| compound | space group | system | functional | remark | result |
|---|---|---|---|---|---|
| Fe4NiAl5 intermetallic | P4/mmm | point defect Ag_Ni, substituted fraction x = 1/4 | DFT (PBEsol) | doubtful | cell spin magnetic moment 8.761 Bohr magnetons |
| SnTeS4 | P2/m | sheet, 1 layer | HSE12s | - | calculated band-gap energy 1.32 eV |
| La12In3Al intermetallic | P4/mmm | neutral point defect v_In (site 2 of 2), periodic cell with 32 atoms | DFT (PBEsol) | - | density of states within about 0.4 eV of the Fermi energy 1.310 states/eV per atom |
| zirconium oxide (Zr4O) | R-3 | point defect Cl_O (site 1 of 2), substituted fraction x = 1/6 | r2SCAN meta-GGA | - | density of states within about 0.4 eV of the Fermi energy 0.658 states/eV per atom |
| Al27CuNi17 intermetallic | R3m | - | r2SCAN meta-GGA | - | density of states within about 0.4 eV of the Fermi energy 0.246 states/eV per atom |
| half-Heusler TiNiSb | - | point defect Co_Ni, substituted fraction x = 1/8 | DFT-LDA | doubtful: it includes the strain energy of another functional's geometry | substitution energy E_sub -0.55 eV |
| Ga2PBi | I-42d | (110) surface, film thickness 4.2 Å | r2SCAN meta-GGA | - | ionisation energy 5.07 eV |
| scandium vanadium oxide (Sc3VO6) | R-3 | point defect Zr_Sc, Zr doping level: 16.7% | r2SCANh | - | calculated largest gap near EF 1.925 eV; calculated energy separation between the highest filled and lowest empty states 0.495 eV; cell spin magnetic moment 5 Bohr magnetons; maximum local spin moment 2.276 Bohr magnetons |